Computed values

When AuCd-type MoPt ((010) in-plane biaxial strain of -2.4%) is calculated with r2SCAN, the lowest optical phonon at the zone centre (negative if imaginary) is 96.16 cm⁻¹.

When CaIr₂Al₃ (space group P4/mmm, tetragonal) is calculated with HSE06, the density of states within about 0.2 eV of the Fermi level is 0.180 states/eV per atom, the shear modulus (Hill average) is 91.74 GPa, the Young's modulus (Hill average) is 222.3 GPa, the elastic constant C11 is 296.7 GPa, the elastic constant C12 is 55.67 GPa and the elastic constant C13 is 69.33 GPa.

When AgInCl3Br (space group P1) is calculated with LDA (remark: without LO-TO splitting), the highest zone-center phonon frequency is 314 cm-1.

When boron monoselenide (BSe) (space group P3̄m1, trigonal) is calculated with r2SCAN+rVV10, the volume is 16 Å³/atom.

When WTaMoRu (space group P4mm, tetragonal) is calculated with HSE06, the density of states within about 0.2 eV of the Fermi level is 0.414 states/eV per atom and the mean Fermi velocity is 4.598 10⁵ m/s.

When Hf₂MoPt (space group P4/mmm, tetragonal) is calculated with r2SCAN, the lattice constant a is 3.335 Å, the lattice constant c is 6.483 Å, the density is 14.93 g/cm³, the mean distance to the nearest neighbour is 2.850 Å and the mean distance from Hf to its 14 nearest neighbours is 3.051 Å.

When Ba₃SrHf₂Se₈ (space group C2, monoclinic) is calculated with r2SCAN, the mean electron effective mass is 2.12 m_e.

When Sr2GeO4 (space group P21/m) (at 4 GPa) is calculated with r2SCAN, the volume is 15 Å³/atom.